| Crystal | Space group | Case | Method | Remark | γ_surf [J m⁻²] |
|---|---|---|---|---|---|
| ordered Cd₀.₂₅Zn₀.₇₅S₀.₇₅Se₀.₂₅(010) slab | Cm | 7.8 Å thick film | PET-OMat-S (machine-learned potential) | - | 0.30 |
| CoNi₂Cu(110) slab | P4/mmm | 5.2 Å thick film | EAM (force field) | - | 1.82 |
| CoNiSi(001) slab | Pnma | 14.0 Å thick film | DFT (r2SCAN) | - | 2.35 |
| V₉Ir(010) slab | C2/m | 4.2 Å thick film | r2SCAN+rVV10 | - | 3.16 |
| CsAuH₃(100) slab | I4/mmm | 12.5 Å thick film | DFT (r2SCAN) | - | 0.17 |
| FeRh₅Pt₄(110) slab | P4/mmm | 7.7 Å thick film | PET-OMat-S (machine-learned potential) | not the ground state | 2.20 |
| SrHN(001) slab | Cmcm | 13.6 Å thick film | mBEEF | - | 0.32 |
| YAgS₂(001) slab | C2/m | 12.2 Å thick film | PET-OMAD-S+D3(BJ) (machine-learned potential) | - | 1.46 |
| Ti₃Co₅Al₂(110) slab | P4/mmm | 4.1 Å thick film | DFT-PBEsol | - | 2.07 |
| CoCu₃Sn₆(001) slab | P2₁/c | 13.7 Å thick film | hybrid DFT (HSE06) | doubtful: it includes the strain energy of another functional's geometry | 0.76 |
| WRh(100) slab | Pmma | 13.2 Å thick film | DFT (r2SCAN) | - | 2.57 |
| V₇W₆(101̄1) slab | R3̄m | 8.4 Å thick film | DFT-PBEsol | - | 3.26 |
| Sr₂TeBr₂(112̄0) slab | P3̄m1 | 4.7 Å thick film | PET-MAD-S 1.6 (machine-learned potential) | - | 0.40 |
| LaRh₂SbAs(100) slab | P4/nmm | 6.6 Å thick film | DFT (r2SCAN) | - | 1.16 |
| Sc₂ZrO(101̄0) slab | P6₃/mmc | 13.6 Å thick film | r2SCAN+D3(BJ) | - | 2.00 |
| Hf3PdNi2Al3 | P-62m | (10-10) surface, 6.0 Å film | PET-OMat-S (machine-learned potential) | - | 2.04 |
| ScPd₂Sn(101̄0) slab | P6₃/mmc | 7.7 Å thick film | DFT-PBEsol | - | 1.68 |
| ordered Ga₀.₂Al₀.₈P₀.₄As₀.₆(112̄0) slab | R3m | 7.9 Å thick film | hybrid DFT (HSE06) | - | 0.83 |
| VBiO₃(100) slab | Pnma | 11.2 Å thick film | DFT (r2SCAN) | - | 0.97 |
| orthorhombic YFeO₃(001) slab | Pnma | 5.1 Å thick film | hybrid DFT (HSE06) | doubtful: it includes the strain energy of another functional's geometry | 0.91 |
| TiAl₃N₄(100) slab | I4/mmm | 8.2 Å thick film | PET-OMAD-S (machine-learned potential) | - | 1.34 |
| Ca₅RhPd₄(110) slab | P4/mmm | 5.0 Å thick film | r2SCAN+SOC | doubtful: it includes the strain energy of another functional's geometry | 0.82 |
| Ca₄InSb(101) slab | P4/mmm | 8.6 Å thick film | PET-MAD-S 1.6 (machine-learned potential) | - | 0.53 |
| IrNi₂(001) slab | I4/mmm | 10.3 Å thick film | r2SCAN+rVV10 | doubtful: it includes the strain energy of another functional's geometry | 2.68 |